Calculated properties

Calculations on Si vacancy in orthorhombic BaSi2 [Pnma] (site 4c at 0.41 0.25 0.59) with DD-RSH-CAM yield a trap level Et − Ev (2+/+) of 0.31 eV, a trap depth Ec − Et (2+/+) of 0.98 eV, a trap level Et − Ev (+/0) of 0.58 eV and a trap depth Ec − Et (+/0) of 0.71 eV. With r2SCAN meta-GGA, we obtain for the (001) surface of Y2Mo3Si4 [P21/c] (ending in Mo over Y) a work function φ of 3.48 eV.